Calculated properties

K3(B12H12)Br (R-3m) | r2SCAN meta-GGA | static k value 7.2
orthorhombic zirconium(IV) nitride | r2SCAN meta-GGA | ion-clamped dielectric constant 9.66 | ε_ionic 47.4 | refractive index (RI) 3.11 | birefringence Δn 0.154 | reflectivity below the band gap 0.263 | αe 15.4 Å³ per formula unit [measured: Zr3N4 (phase not stated): refractive index 3.2]
CoPtF6 (P-31c), at 600 K | r2SCAN+U | κ_lat 3.1 W/m·K | lattice thermal conductivity κ_pure of isotopically pure material 3.1 W/m·K | κph with boundary scattering for 100 nm grains 2.6 W/m·K | phonon thermal diffusivity 0.95 mm²/s | heat capacity at constant volume (Cv) 3.26 MJ/(m³ K) | heat-capacity-weighted anharmonic phonon linewidth as a percentage of frequency 5.4
CdZnTeSe (No. 24) | HSE06 + spin-orbit coupling | intrinsic Seebeck coefficient at 900 K with DOS scattering -798 uV/K
Ag2B2Se3S (C2) | r2SCAN meta-GGA | shortest B–S bond length 1.92 Å | shortest B–Se bond length 2.09 Å | shortest Ag–S bond length 2.58 Å
tribarium tungstate (No. 148), hole-type charge carriers | r2SCAN + spin-orbit coupling (remark: The holes are so heavy that they may hop rather than move in bands, which the calculation assumes) | thermoelectric power at 900 K and a carrier density of 1e+18 cm⁻³ 882 uV/K | thermoelectric power at 900 K and a carrier density of 1e+19 cm⁻³ 684 uV/K | thermoelectric power at 900 K and a carrier density of 1e+20 cm⁻³ 486 uV/K | thermoelectric power at 900 K and a carrier density of 1e+21 cm⁻³ 288 uV/K
ScIn₃S₆ (No. 11) | r2SCAN meta-GGA (remark: without LO-TO splitting) | top zone-centre optical mode 356 1/cm
β-NaFeO2-type lithium iron(III) oxide, at 600 K | r2SCAN+U | median free path ℓ of the phonons that carry heat 33 nm | thermal-conductivity-weighted median phonon group velocity 3.2 km/s | median relaxation time τ of the heat carriers 9.7 ps
Na₂HPO₄·H₂O (No. 2), at 300 K | r2SCAN meta-GGA | lattice thermal conductivity along the a axis within a single 100 nm grain 1.4 W/m·K | grain-interior phonon thermal conductivity parallel to b at 100 nm grain size 1.9 W/m·K | lattice thermal conductivity along the c axis within a single 100 nm grain 1.5 W/m·K
Cu₂MnGeTe₂S₂ (No. 5) | r2SCAN meta-GGA | averaged Cu self-IFC 63 N/m | averaged Mn self-IFC 90 N/m | averaged Ge self-IFC 177 N/m | averaged Te self-IFC 123 N/m | averaged S self-IFC 135 N/m
strontium hexafluorosilicate (No. 166), conduction-band electrons | HSE06 + spin-orbit coupling | thermoelectric power at 300 K and a carrier density of 1e+18 cm⁻³ -405 uV/K | thermoelectric power at 300 K and a carrier density of 1e+19 cm⁻³ -214 uV/K | thermoelectric power at 300 K and a carrier density of 1e+20 cm⁻³ -69 uV/K
Ba₃Pb₂Cl₁₀ (No. 166) | r2SCAN+rVV10 | Ba-projected mean phonon frequency 87 1/cm | Pb-projected mean phonon frequency 51 1/cm | Cl-projected mean phonon frequency 143 1/cm
MnZr(AsO₄)₂ (No. 119) | r2SCAN+U | Mn-projected mean phonon frequency 185 1/cm | Zr-projected mean phonon frequency 224 1/cm | As-projected mean phonon frequency 337 1/cm | O-projected mean phonon frequency 462 1/cm
Bi₂Ge₃S₆ (No. 12) | r2SCAN meta-GGA | energy above the convex hull 99 meV per atom | E_coh 3.34 eV/atom | density 5.16 g/cm³ | SOC-corrected formation energy -0.202 eV/atom
AgP₃Se₆ (No. 5) | HSE06 + spin-orbit coupling | Seebeck coefficient along the maximum-conductivity direction at zero doping and T = 900 K 111 uV/K | thermopower S at 900 K (undoped, direction of second-highest electrical conductivity) -53 uV/K | Seebeck coefficient S of the undoped material at 900 K along the principal axis of lowest conductivity -24 uV/K
K₂BaMo₂O₈ (No. 166), conduction-band electrons | HSE06 + spin-orbit coupling | thermoelectric power at 300 K and a carrier density of 1e+18 cm⁻³ -706 uV/K | thermoelectric power at 300 K and a carrier density of 1e+19 cm⁻³ -508 uV/K | thermoelectric power at 300 K and a carrier density of 1e+20 cm⁻³ -312 uV/K | thermoelectric power at 300 K and a carrier density of 1e+21 cm⁻³ -127 uV/K
potassium thioantimonate (No. 36) | r2SCAN+rVV10 and r2SCAN | average LO phonon energy 25 meV
ZrGeSeS₃ (No. 36), at 600 K | r2SCAN+rVV10 | median vg of heat-carrying phonons along the κ_max direction 2.2 km/s | median lifetime of heat-carrying phonons along the direction of highest thermal conductivity 7.5 ps
bismuth chromite (No. 62), at 300 K | r2SCAN+U | median free path ℓ of the phonons that carry heat 1.7 nm | thermal-conductivity-weighted median phonon group velocity 2.2 km/s | median relaxation time τ of the heat carriers 1.2 ps
Co₇NiSi₁₆ (No. 225) | r2SCAN meta-GGA (remark: without LO-TO splitting) | top zone-centre optical mode 398 1/cm
RhPSe (No. 198) | r2SCAN meta-GGA | hole effective mass in the Fröhlich model 0.41 m₀ | Frohlich mass (electron) 0.66 m₀
MgPTe₃ (No. 12), at 300 K | r2SCAN+rVV10 | frequency at 50% cumulative lattice thermal conductivity 32 1/cm | frequency at 90% cumulative lattice thermal conductivity 64 1/cm
cesium hexafluorozirconate (No. 164) | r2SCAN meta-GGA | square root of the per-axis mean-square displacement (MSD) of Cs at 298 K 0.144 Å | square root of the per-axis mean-square displacement (MSD) of Zr at 298 K 0.119 Å | square root of the per-axis mean-square displacement (MSD) of F at 298 K 0.173 Å
delafossite platinum cobaltate | r2SCAN meta-GGA | heat of formation -1.08 eV/atom